Simulation summary

tetragonal CuZr2 by WC -> density of states within about 0.2 eV of the Fermi level 0.603 states/eV per atom
β-LiPb by DFT-PBE -> density of states within about 0.2 eV of the Fermi level 0.342 states/eV per atom, mean Fermi velocity 14.00 10⁵ m/s
Pb2ZrNbO6 (I4mm, no. 107) by LAK -> density of states within about 0.2 eV of the Fermi level 0.264 states/eV per atom
In2PSb (P3m1) by WC (remark: doubtful) -> density of states within about 0.2 eV of the Fermi level 0.054 states/eV per atom
VPtS2Se2 (P-3m1, no. 164) by revTPSS -> density of states within about 0.2 eV of the Fermi level 0.515 states/eV per atom, spin polarisation near the Fermi level 72.61 %, largest spin moment on one atom 1.390 μB
Sn5GePb4 (Imm2) by DFT-PBE -> density of states within about 0.2 eV of the Fermi level 0.194 states/eV per atom
1T-chromium disulfide by rev-vdW-DF2 -> density of states within about 0.2 eV of the Fermi level 0.663 states/eV per atom, mean Fermi velocity 2.687 10⁵ m/s, spin polarisation near the Fermi level 85.73 %, largest spin moment on one atom 2.298 μB
Hf2MoTi2N5 (Imm2, no. 44) by DFT-PBEsol -> density of states within about 0.2 eV of the Fermi level 0.497 states/eV per atom